Computed values

formula	symmetry	system	theory	remark	formation enthalpy [eV]
VTi7C2N6	P1	neutral Va_{Ti} defect (site 7 of 7), 32-atom cell, from the pure elements	PET-OMat-S (machine-learned potential)	-	4.91
AuCo4Zr	F-43m	neutral Co_{Au} defect, 24-atom cell, from the pure elements	PET-OMat-S (machine-learned potential)	-	0.71
KCu4S3	P4/mmm	neutral S interstitial, 32-atom cell, from the pure elements	LDA	doubtful: it includes the strain energy of another functional's geometry	0.99
InCuAgAu	P3m1	neutral Cu_{Ag} defect, 36-atom cell, from the pure elements	PET-MAD-S 1.6 (machine-learned potential)	-	0.32
Cu2InAlO4	Pmma	neutral In vacancy, 32-atom cell, from the pure elements	r2SCAN+D3(BJ)-ATM	doubtful: it includes the strain energy of another functional's geometry	5.93
Ni6BSn2	Fm-3m	neutral B_{Ni} defect, 36-atom cell, from the pure elements	PBEsol	-	1.19
Hf6O	P-31m	neutral N_{i} defect, 28-atom cell, Hf-rich	PBEsol	-	-3.76
Al5NiPt3	P3m1	neutral Al_{Ni} defect, 36-atom cell, from the pure elements	HSE06	doubtful: it includes the strain energy of another functional's geometry	-1.94
L21 SnNi2Nb	-	neutral Va_{Ni} defect, 32-atom cell, from the pure elements	r2SCAN+rVV10	-	0.51
Ru6NbHf5	Immm	neutral Va_{Hf} defect (site 2 of 3), 24-atom cell, from the pure elements	PBEsol	-	3.54
Al2BeTe4	I-4	neutral Va_{Al} defect (site 2 of 2), 35-atom cell, from the pure elements	r²SCAN	-	2.79
TiZr4Hf3N8	Cm	neutral Hf_{Zr} defect (site 1 of 4), 48-atom cell, from the pure elements	HSE06	doubtful: it includes the strain energy of another functional's geometry	0.15
AlZn4Au3Ba2	P-4m2	neutral Va_{Al} defect, 40-atom cell, from the pure elements	PET-OMat-S (machine-learned potential)	-	0.67
In3Pd2PtY3	P31m	neutral H_{i} defect, 27-atom cell, from the pure elements	MS-B86bl	doubtful: it includes the strain energy of another functional's geometry	-0.32
VNi2Te3	P21/m	neutral Te-on-Ni antisite (8-fold site), 24-atom cell, from the pure elements	HSE06+D3(BJ)	doubtful: it includes the strain energy of another functional's geometry	1.70
Pd6YCa	P4/mmm	neutral Va_{Ca} defect, 32-atom cell, from the pure elements	HSE06	doubtful: it includes the strain energy of another functional's geometry	3.98